MgNiGa (space group I4mm) by PBEsol → lowest optical-branch frequency at the BZ center (negative for an imaginary mode) 173.6 1/cm
Ti4Si2SnPb (space group P2/m) by HSE06 → lowest optical-branch frequency at the BZ center (negative for an imaginary mode) 50.28 1/cm
Zn2Cd2SSe3 (space group P-42_1m) by SevenNet-0+D3(BJ) (machine-learned potential) → lowest optical-branch frequency at the BZ center (negative for an imaginary mode) 34.51 1/cm
Ti2Nb3Ru5 (space group P4/mmm) by HSE06 → lowest optical-branch frequency at the BZ center (negative for an imaginary mode) -117.8 1/cm
La2GaTe (space group Cmcm) by HSE06 → lowest optical-branch frequency at the BZ center (negative for an imaginary mode) 41.72 1/cm
C6H6N2O2 (space group Pna21), at 4 GPa by r2SCAN+D3(BJ) → lowest optical-branch frequency at the BZ center (negative for an imaginary mode) 32.68 1/cm
Na2Ba2UO2S4 (space group P-1), +3% biaxial strain in the (001) plane by PBEsol → lowest optical-branch frequency at the BZ center (negative for an imaginary mode) 76.60 1/cm, mean clamped-ion dielectric constant 5.127, direction-averaged n(0) 2.264
BaYLiTe3 (space group P2_1/m) by MACE-MPA-0 (machine-learned potential) → lowest optical-branch frequency at the BZ center (negative for an imaginary mode) 34.53 1/cm